First-principles data

Formula  Space group  Theory  Remark  Result
ordered CaIn0.75Al0.25  P4/mmm, No. 123  r²SCAN  -  K0 38 GPa
La4PtTe3  Cmmm  r²SCAN+rVV10  -  ΔHf -1.66 eV/atom
LaIr2SnP  P4/nmm, No. 129  r²SCAN  -  Fermi-level density of states g(EF) in the presence of SOC 0.32 per eV per atom
MgNiAu2O6  C2/c, No. 15  HSE06  -  largest sphere-integrated Ni moment magnitude 1.38 μ_B; largest sphere-integrated O moment magnitude 0.44 μ_B
MgTiMo(PO4)3  R3c  r²SCAN+U  -  local magnetic moment on Ti 0.04 μ_B; local magnetic moment on Mo 1.65 μ_B
RbTlIrF6  P-31c, No. 163  r²SCAN shifted to the HSE06 gap  -  ordinary refractive index at 589 nm 1.90; refractive index for 589 nm light polarised parallel to the c-axis 1.76
Cs2PbAt2Cl2  I4/mmm, No. 139  r²SCAN+rVV10  -  principal EFG component Vzz at the At site 38.5 ×10²¹ V/m²; EFG asymmetry parameter η at the At site 0.00; principal EFG component Vzz at the Cl site 8.13 ×10²¹ V/m²; EFG asymmetry parameter η at the Cl site 0.26; Cl quadrupolar coupling magnitude 16.1 MHz; highest pure quadrupole resonance frequency of chlorine 8.12 MHz
Ba3Pt3In  C2/m, No. 12  r²SCAN  -  atomic volume 28.9 Å³/atom
Cs3In2I5Br2  I4/mmm, No. 139  r²SCAN+rVV10  -  number of 5p electrons per cesium atom in filled states 6.0; occupied Cs 5p band center relative to the Fermi level -9.19 eV; number of 5s electrons per indium atom in filled states 1.4; occupied In 5s band center relative to the Fermi level -4.86 eV; number of 5p electrons per indium atom in filled states 1.5; number of 5p electrons per iodine atom in filled states 5.4
Cu2AuGa2  C2/m, No. 12  r²SCAN  -  atomic volume 15.1 Å³/atom
Ca3La3Au4  Amm2, No. 38  r²SCAN  metallic, and in good metals electrons carry most of the heat  Pugh's ductility index (B/G) 4.47; speed of longitudinal sound waves 2.96 km/s; S-wave velocity VS 1.23 km/s; average sound speed v_avg 1.39 km/s; Debye temperature TD 135 K; amorphous limit of the lattice thermal conductivity 0.32 W m-1 K-1
TiNbWZn  P4mm, No. 99  r²SCAN  -  Zn quadrupolar coupling magnitude 6.61 MHz; highest pure quadrupole resonance frequency of zinc 1.98 MHz